DFT results

reaction PtF6* → PtF5* + F* on Si-terminated PtSi(011) (axes b < a < c) precovered with 5.1 F per nm², in-plane cell area 1.58 nm²
functional: rev-vdW-DF2
remark: the barrier may be too high, as the path starts above the reactants' lowest state; the surface itself rearranges; the layer rearranges into a higher form than its reference, and a lower one may exist; a lower path, on which other bonds change too, may exist; further bonds break past the saddle
d_TS(Pt-F), breaking bond: 2.50 Å
TS imaginary mode frequency with a frozen slab (absolute value): 36 cm-1
net atomic Bader charges summed over the adsorbate in the transition state: -1.92 e
ZPVE correction to the forward barrier height: -0.04 eV